Computed values

Task: estimate the DFT-PBEsol result for orthorhombic InBAsP in Pmn2$_{1}$, orthorhombic.
Answer: maximum first-shell bond length around indium 2.622 Å

Task: estimate the DFT-PBEsol result for monoclinic In$_{3}$AlP$_{2}$As$_{2}$ in Cm, monoclinic (+3% biaxial strain in the (100) plane).
Answer: maximum first-shell bond length around indium 2.668 Å and strain perpendicular to the (100) plane -1.726 %

Task: estimate the DFT-PBEsol result for orthorhombic Cu$_{3}$Ni$_{3}$In$_{2}$Sb$_{2}$ in Pmm2, orthorhombic (-1.2% biaxial strain in the (001) plane).
Answer: maximum first-shell bond length around indium 2.899 Å and strain perpendicular to the (001) plane 1.291 %

Task: estimate the DFT (r2SCAN) result for In5GaAl2N8 in Cm (-3.6% biaxial strain in the (001) plane).
Answer: maximum first-shell bond length around indium 2.214 Å and strain perpendicular to the (001) plane 2.908 %

Q: What does r2SCAN+D3(BJ) give for In8SSe6Te in Cm (-0.8% biaxial strain in the (100) plane)?
A: The maximum first-shell bond length around indium is 2.793 Å.

Q: What does DFT (r2SCAN) give for monoclinic In$_{7}$AlP$_{7}$As in Pm, monoclinic (+1.5% biaxial strain in the (001) plane)?
A: The maximum first-shell bond length around indium is 2.642 Å and the strain perpendicular to the (001) plane is -0.828 %.

Task: estimate the rev-vdW-DF2 result for InB7N8 in Cmm2 (at 4 GPa).
Answer: maximum first-shell bond length around indium 1.887 Å and relative volume variation -7.770 %

Task: estimate the DFT-PBEsol result for In6Te7 in P21/m (at 2 GPa).
Answer: maximum first-shell bond length around indium 3.822 Å and relative volume variation -5.524 %

Task: estimate the DFT-PBEsol result for monoclinic NaInI$_{2}$O$_{6}$ in Pc, monoclinic (-0.75% biaxial strain in the (001) plane).
Answer: maximum first-shell bond length around indium 2.179 Å and strain perpendicular to the (001) plane 0.494 %

Q: What does DFT-PBEsol give for orthorhombic InCl in Cmcm, orthorhombic (-2.4% uniaxial strain along [010])?
A: The maximum first-shell bond length around indium is 3.312 Å and the mean ε$_{trans}$ is 0.700 %.

Q: What does DFT-PBE give for orthorhombic Ag$_{5}$CuIn$_{2}$ in Pmm2, orthorhombic (+2% uniaxial strain along [010])?
A: The maximum first-shell bond length around indium is 3.014 Å and the mean ε$_{trans}$ is -0.779 %.

Task: estimate the DFT-PBEsol result for orthorhombic GaIn$_{2}$As$_{3}$ in Cmcm, orthorhombic.
Answer: maximum first-shell bond length around indium 2.849 Å

Task: estimate the DFT (r2SCAN) result for Y3Sc2In3N8 in Cm (+1% biaxial strain in the (010) plane).
Answer: maximum first-shell bond length around indium 2.438 Å and strain perpendicular to the (010) plane -0.523 %

Q: What does DFT (r2SCAN) give for orthorhombic Au$_{4}$CuIn$_{2}$Sn in Pmm2, orthorhombic?
A: The maximum first-shell bond length around indium is 3.577 Å.

Q: What does DFT-PBE give for monoclinic ScAlIn$_{2}$N$_{4}$ in P2/m, monoclinic (-2% biaxial strain in the (001) plane)?
A: The maximum first-shell bond length around indium is 2.368 Å and the strain perpendicular to the (001) plane is 1.082 %.

Task: estimate the DFT-PBEsol result for orthorhombic In$_{2}$Al$_{2}$AsSb$_{3}$ in Pmm2, orthorhombic (+1.6% biaxial strain in the (100) plane).
Answer: maximum first-shell bond length around indium 2.817 Å and strain perpendicular to the (100) plane -1.037 %

Task: estimate the DFT-PBE result for orthorhombic ordered In$_{0.5}$Ga$_{0.5}$N in Pmc2$_{1}$, orthorhombic (-0.5% uniaxial strain along [001]).
Answer: maximum first-shell bond length around indium 2.186 Å

Q: What does DFT-PBE give for monoclinic In$_{4}$Ga$_{2}$P$_{5}$As in Pm, monoclinic (+2% biaxial strain in the (100) plane)?
A: The maximum first-shell bond length around indium is 2.697 Å and the strain perpendicular to the (100) plane is -1.996 %.

Q: What does DFT (r2SCAN) give for AgIn in C2/m (-1.5% biaxial strain in the (001) plane)?
A: The maximum first-shell bond length around indium is 3.055 Å and the strain perpendicular to the (001) plane is 1.215 %.

Task: estimate the DFT (r2SCAN) result for monoclinic In$_{5}$AlAs$_{6}$ in Cm, monoclinic (-3% uniaxial strain along [100]).
Answer: maximum first-shell bond length around indium 2.673 Å and mean ε$_{trans}$ 0.775 %

Q: What does DFT-PBEsol give for monoclinic InGa$_{3}$Al$_{2}$N$_{6}$ in Cm, monoclinic (+1% uniaxial strain along [100])?
A: The maximum first-shell bond length around indium is 2.136 Å and the mean ε$_{trans}$ is -0.268 %.

Task: estimate the DFT-PBEsol result for orthorhombic InAlPSb in Pmm2, orthorhombic (at 1 GPa).
Answer: maximum first-shell bond length around indium 3.228 Å and relative volume variation -1.441 %

Task: estimate the DFT (r2SCAN) result for Rh2O3(II)-type In$_{2}$O$_{3}$.
Answer: maximum first-shell bond length around indium 2.303 Å

Q: What does DFT-PBEsol give for orthorhombic La$_{11}$Ni$_{4}$In$_{9}$ in Cmmm, orthorhombic?
A: The maximum first-shell bond length around indium is 3.781 Å.

Q: What does DFT-PBE give for monoclinic InCu$_{7}$O$_{4}$ in P2/m, monoclinic (+3% uniaxial strain along [001])?
A: The maximum first-shell bond length around indium is 2.515 Å and the mean ε$_{trans}$ is -1.510 %.

Task: estimate the DFT (r2SCAN) result for triclinic In$_{3}$As$_{2}$Sb in P1, triclinic.
Answer: maximum first-shell bond length around indium 2.823 Å

Task: estimate the DFT-PBE result for Sc3InN4 in Cmmm.
Answer: maximum first-shell bond length around indium 2.356 Å

Task: estimate the PBE+D3(BJ) result for monoclinic CuInBr$_{4}$ in C2/m, monoclinic (at 1 GPa).
Answer: maximum first-shell bond length around indium 2.743 Å and relative volume variation -4.349 %

Q: What does DFT-PBE give for monoclinic ScIn$_{2}$AlO$_{6}$ in Cm, monoclinic (+1% uniaxial strain along [100])?
A: The maximum first-shell bond length around indium is 2.310 Å and the mean ε$_{trans}$ is -0.277 %.

Task: estimate the DFT-PBE result for thortveitite-type In$_{2}$Ge$_{2}$O$_{7}$ (+0.8% uniaxial strain along [100]).
Answer: maximum first-shell bond length around indium 2.267 Å and mean ε$_{trans}$ -0.290 %

Q: What does DFT-PBE give for orthorhombic LaInO$_{3}$ in Pnma, orthorhombic?
A: The maximum first-shell bond length around indium is 2.219 Å.

Task: estimate the DFT-PBEsol result for monoclinic ordered In$_{0.5}$Ga$_{0.5}$P in Cm, monoclinic (-0.5% biaxial strain in the (001) plane).
Answer: maximum first-shell bond length around indium 2.563 Å and strain perpendicular to the (001) plane 0.412 %